Simulation summary

According to LDA, the (112̄0) face of MgAl₂N₂ (R3̄m) (6.1 Å thick layer) has a VBM depth below vacuum of 4.09 eV. At the r2SCAN level, MgSb₂O₆ (P4₂/mnm) shows a lattice parameter along the a axis of 4.667 angstrom and a lattice parameter c of 9.264 angstrom. Experimentally, it has a = 4.63, c = 9.21 Å (trirutile). According to SevenNet-0 (machine-learned potential), MgZnGe2O6 (R3) has a ΔE_f of -1.88 eV per atom. At the r2SCAN level, Bi_Ge (site 5 of 5) in ordered Si₀.₅Ge₂.₅N₄ (Pm) (1-in-10 replacement) shows a lattice parameter along the a axis of 8.073 angstrom, a lattice constant b of 3.100 angstrom, a lattice parameter c of 8.102 angstrom, an average distance from the impurity site to the 4 nearest atoms of 2.137 angstrom and a per-atom volume change ΔV/V_0 of 4.886 %.